Computed values

We ran RPBE on rescaled r²SCAN geometries on helium at an interstitial site in Ta2N (P-31m, No. 162) (another low site, He next to 4 Ta and 3 N, 1.44 Å from the nearest ideal Ta site) (remark: not checked against measurements) and found that its energy above the r2SCAN ground-state configuration (He coordinated by 3 Ta and 3 N, ZPE not included) is 0.20 eV.